* InGa2As3 (C2/m): PET-OMAD-S (machine-learned potential) E_f -0.13 eV atom⁻¹
* Cu2CaSiSe4 (I-42m, tetragonal): DFT-r2SCAN E_f -0.80 eV atom⁻¹
* wurtzite BeSe: r2SCAN+rVV10 energy difference ΔE with respect to the zincblende phase 7.54 meV/atom
* PbSnAu2Ag2O4 (C2, monoclinic), (001)-plane biaxial strain: -0.5%: DD-r2SCANH theoretical direct band gap 1.965 eV
* ZnCd3Mg2O6 (C2, monoclinic): DFT-r2SCAN theoretical bandgap 1.35 eV
* ZrLiNaF6 (P312, trigonal): DFT-HSE06 E_f -3.53 eV atom⁻¹
* ZnNa2GeS3Te (Cm, monoclinic): DFT-HSE06 theoretical direct band gap 1.919 eV, directional harmonic mean hole mass ⟨1/mh*⟩⁻¹ 0.879 m₀
* InYSc6O12 (R-3, rhombohedral), in the Sc6YGaO12 lattice: TPSS theoretical bandgap 4.38 eV
* Cu2Ni3W (P4/mmm, tetragonal): AM05 atomic volume 11.5 Å3/atom
* RaLi4Sb2 (R-3m, rhombohedral): HSEsol (remark: without LO-TO splitting) highest Γ-point phonon frequency 369 cm⁻¹
* CsKRb2Mg4Bi4 (I4mm): RS-DDH theoretical bandgap 0.99 eV
* ordered In0.375Ga0.625Sb (P3m1, trigonal): DFT-PBEsol second-order elastic constant C44 20.15 GPa, VRH Poisson's ratio 0.280, empirically predicted hardness HV 3.667 GPa, longitudinal wave speed cL in a polycrystal 3.760 km/s, shear sound speed (polycrystalline) 2.079 km/s, Debye temperature ΘD from the average sound velocity 220.0 K
* Cu3Li5 (P4/mmm, tetragonal): PET-OMAD-S (machine-learned potential) GH 13.78 GPa, Young's modulus E in the Hill approximation 36.55 GPa, second-order elastic constant C11 66.35 GPa, second-order elastic constant C12 10.95 GPa, second-order elastic constant C13 28.17 GPa, second-order elastic constant C33 48.95 GPa
* GaNi6Ta (P4/mmm, tetragonal): DFT-PBEsol atomic volume 11.4 Å3/atom
* ZnGeO3 ilmenite: DFT-HSE06 atomic volume 9.9 Å3/atom
* clinobisvanite (BiVO4): DFT (LDA) (remark: doubtful: it includes the strain energy of another functional's geometry) E_f -2.30 eV atom⁻¹
* Mg4TaNbN6 (C2): DFT-PBEsol static εr 26.2
* SnInSc4C2 (P-6m2, hexagonal): DFT-PBEsol (remark: without LO-TO splitting) highest Γ-point phonon frequency 544 cm⁻¹
* AuAgBa2Sb2 (Pc, monoclinic), -0.5% [100] uniaxial strain: DFT-r2SCAN a 6.726 Å, b-axis lattice constant 6.776 Å, lattice constant c 8.979 Å, volumetric mass density 7.203 g/cc, mean NN distance 3.044 Å, min. Sb–1NN distance 2.754 Å
* MgZn3Zr4Bi4 (I4mm): DFT (LDA) N(E) within ~0.4 eV of EF 0.480 states/eV per atom
* GaInNAs (P3m1, trigonal): DFT-r2SCAN volumetric mass density 5.977 g/cc, mean NN distance 2.216 Å, a 3.767 Å, lattice constant c 18.55 Å, mean distance between the nitrogen site and the 4 closest atoms 2.198 Å
* HfWNbC3 (P3m1, trigonal): rev-vdW-DF2 (remark: without LO-TO splitting) highest Γ-point phonon frequency 744 cm⁻¹
* ZnLaLuSiO6 (R3): SevenNet-0 (machine-learned potential) atomic volume 11.3 Å3/atom
* ordered Sc0.5In0.5N (P4/nmm, tetragonal): PET-OMAD-S (machine-learned potential) bulk elastic modulus 183 GPa